Computed values

H adatom overlayer on Rh(111), 1.01 nm² cell
functional: RPBE//rev-vdW-DF2
mean formation energy per adsorbate (1.0 per nm², against H2(g)): -0.37 eV
mean formation energy per adsorbate (4.0 per nm², against H2(g)): -0.37 eV
mean formation energy per adsorbate (6.0 per nm², against H2(g)): -0.36 eV
mean formation energy per adsorbate (7.9 per nm², against H2(g)): -0.36 eV
mean formation energy per adsorbate (9.9 per nm², against H2(g)): -0.35 eV
mean formation energy per adsorbate (11.9 per nm², against H2(g)): -0.35 eV